| Crystal | Case | Method | Remark | Log10 of the uptake rate on Pt(111) over that on SiO2 (150 °C) | Log10 of the uptake rate on Pt(111) over that on SiO2 (250 °C) | Log10 of the uptake rate on Pt(111) over that on SiO2 (350 °C) |
|---|---|---|---|---|---|---|
| clean Pt(111) surface versus an a-SiO2 surface with 4.1 OH groups per nm² | initial uptake of methoxo(methyl)bis(methylcyclopentadienyl)hafnium with no inhibitor, precursor pressure of 10 Pa | transition-state theory on rev-vdW-DF2//r2SCAN+rVV10 (no better than guessing on published processes) | this method missed its lab check on sticking probabilities; first steps on ideal surfaces, not a film's selectivity; one patch of a glass that a learned potential made; the reference surface relaxed to a lower form; the slab has a lower form; this approach missed its lab check on selectivity; uptake on Pt(111) may be too high | 0.1 | 0.9 | 1.9 |